Calculated properties

r²SCAN+rVV10 predicts that acetic acid adsorbed on bare rutile SnO2(110) (coverage 0.78 per nm², intact) (remark: at best metastable, as a reacted form is lower in r2SCAN+rVV10) has a shortest bond from adsorbate O to surface Sn of 2.15 Å, a shortest hydrogen bond (O-H···O, from the adsorbate's H to the acceptor) of 2.04 Å, a largest change in C-O bond length on adsorption of -0.052 Å, a largest change in O-H bond length on adsorption of 0.018 Å and a largest change in C-C bond length on adsorption of -0.014 Å.